Simulation summary

HSE06 predicts that a (100) slab of AgFe$_2$Pd$_8$ (C2/m) (6.6 Å thick) (remark: doubtful: it includes the strain energy of another functional's geometry) has a γ$_{surf}$ of 1.70 J/m^2.
r2SCAN gives a Se$_{\mathrm{In}}^{×}$ center in a sheet of InSSbSe$_2$ (35-atom supercell, elemental reference states) a defect formation energy of 2.53 eV.
HSE06 gives a Pb$_{\mathrm{Sb}}$ center in RhSb$_2$Zr$_6$ (P31m) (substitution level 1/6) (remark: doubtful: it includes the strain energy of another functional's geometry) a substitution energy of 1.50 eV.
HSE06 predicts that a (11$\bar{2}$0) slab of ordered Ga$_{0.5}$Al$_{0.5}$As (P$\bar{3}$m1) (5.6 Å thick) (remark: doubtful: it includes the strain energy of another functional's geometry) has a γ$_{surf}$ of 0.59 J/m^2.
HISS gives a (001) slab of MoSiTi (Pnma) (8.0 Å thick) a N(E) within ~0.2 eV of E$_F$ of 0.369 states/eV per atom.
PET-OMat-S (machine-learned potential) predicts that the (110) surface of Ti4VPd3 (P4/mmm) (8.1 Å film) has a γ$_{surf}$ of 1.67 J/m^2.
PET-MAD-S 1.6 (machine-learned potential) predicts that CdCl$_2$Sb$_2$Te$_4$Zn (C2/m) (remark: doubtful: the cell and its end members may not have kept one structure) has an enthalpy of mixing ΔH$_{mix}$ from the C2/m end members CdSbTe$_2$Cl and ZnSbTe$_2$Cl of 13.69 meV per atom.
PET-MAD-S 1.6 (machine-learned potential) gives a H$_{\mathrm{i}}^{×}$ center in AuNbS$_3$ (Cmcm) (30-atom supercell, elemental reference states) a defect formation energy of 0.51 eV.
PBEsol predicts that a (11$\bar{2}$0) slab of HInK (R$\bar{3}$m) (7.6 Å thick) has a slab thickness between the outermost nuclei of 5.188 Å and a shortest nearest-neighbor distance of 1.908 Å.
r2SCAN+rVV10 predicts that a (100) slab of NiRb$_2$Sb$_2$ (Cmcm) (7.3 Å thick) has an EA of 1.80 eV.
r2SCAN predicts that AgAlBNaS$_4$ (C2) has a V/N of 19.2 Å³/atom.
HSE06 predicts that a (100) thin film of GeSbV (roughly 7 angstroms thick, using the ordered phase's crystallographic axes, outermost vanadium atoms replaced by titanium) has a calculated energy gap of 0.00 eV.
HSE06 gives a (100) slab of As$_2$In$_5$PSb$_2$ (Imm2) (6.6 Å thick) an IP of 5.20 eV.
GAM predicts that a (100) thin film of Co$_2$NiW (t$_{film}$ ≈ 9 Å, surface ∥ parent {110}_tet) has a N(E) within ~0.2 eV of E$_F$ of 1.438 states/eV per atom.
PBEsol gives an In$_{\mathrm{Au}}^{×}$ center in AuBaGeIn$_2$ (I4mm) (25-atom supercell, elemental reference states) a defect formation energy of 0.95 eV.
PBEsol predicts that Br substituting for Te in Hf5Te4 (I4/m) (1 in 12) has a N(E) within ~0.4 eV of E$_F$ of 0.526 states/eV per atom.
PBEsol predicts that Pb5TeSe4 (P-1) (remark: doubtful: the gap is so narrow that the bands may be inverted) has an average electron effective mass of 0.11 m₀.
r2SCAN predicts that wurtzite AlAs (P63mc) has a unit cell dimension a of 4.005 Å and a c-axis length of 6.588 Å.
r2SCAN gives a Pt$_{\mathrm{i}}^{×}$ center in Pt$_3$S$_3$Se$_7$Sn$_2$ (P3m1) (45 atoms/cell) (remark: doubtful: the cells may differ in a second way, such as a distortion that only some of them made, so their differences needn't come from the stated change) a N(E) within ~0.4 eV of E$_F$ of 0.180 states/eV per atom.
LDA gives B2 AlOs a V/N of 13.1 Å³/atom.
PBEsol gives a V$_{\mathrm{Zn}}^{×}$ center (site 3 of 3) in ordered Mg$_{0.25}$Zn$_{0.75}$Cu (P4/mmm) (32-atom supercell, elemental reference states) a defect formation energy of 1.32 eV.
HSE06 predicts that Zr2Nb2Fe4AsP3 (Pm) (remark: doubtful: it includes the strain energy of another functional's geometry) has a heat of formation of -0.55 eV per atom.
HSE06 gives AlFeMnW (F$\bar{4}$3m) (remark: doubtful) a calculated smallest direct gap of 0.524 eV.
r2SCAN gives a (110) thin film of Mo$_2$Ti (ca. 11 Å thick, outermost titanium exchanged for niobium) a vacuum work function of 4.55 eV.
BEEF-vdW gives Hf$_2$IrPd (C2/m) a N(E) within ~0.2 eV of E$_F$ of 0.667 states/eV per atom.
HSE06 predicts that a Rb$_{\mathrm{Cs}}$ center in Br$_2$Cl$_4$Cs$_2$Mo (I4/mmm) (substitution level 1/8) (remark: doubtful) has a calculated largest energy gap near the Fermi level of 1.400 eV.
r2SCAN gives a (010) slab of Br$_3$K$_2$Tl (Immm) (6.5 Å thick) a γ$_{surf}$ of 0.12 J/m^2.
PET-OMat-S (machine-learned potential) predicts that a Ge$_{\mathrm{Al}}$ center (4-fold site) in θ-Al$_2$O$_3$ (C2/m) (substitution level 1/24) has a substitution energy of 3.91 eV.
r2SCAN+rVV10 predicts that a (10$\bar{1}$0) slab of F$_6$NiPb (R$\bar{3}$) (6.0 Å thick) has a maximum atom-resolved spin moment of 1.745 μB.
PBEsol predicts that SrCaAg3 (Cmcm) has a lowest zone-centre optic mode frequency (negative when imaginary) of 35.56 cm-1.
HSE06 predicts that a (010) slab of Au$_4$Cu$_2$Zn$_3$ (C2/m) (5.7 Å thick) (remark: doubtful: it includes the strain energy of another functional's geometry) has a γ$_{surf}$ of 1.15 J/m^2.
r2SCAN gives a H$_{\mathrm{O}}$ center in cubic O$_3$Sc$_2$ (Ia$\bar{3}$) (substitution level 1/24) (remark: doubtful: the cell isn't fully relaxed) a calculated largest energy gap near the Fermi level of 4.012 eV and a calculated E$_{LUMO}$ − E$_{HOMO}$ of 0.263 eV. In experiments on undoped O3Sc2 (Ia-3), the band gap is 6.0 eV (approximate).